[transition-state theory on RPBE with r2SCAN+rVV10's prefactor] a single Au adatom on Al(111) under 1.5% of biaxial compression (remark: not checked against measurements; the prefactor is assumed, and may be tenfold off): surface exchange rate per path for the adatom at 25 °C = 30 s⁻¹, surface exchange rate per path for the adatom at 100 °C = 4100 s⁻¹, surface exchange rate per path for the adatom at 250 °C = 1.1e+06 s⁻¹, surface exchange rate per path for the adatom at 400 °C = 2.6e+07 s⁻¹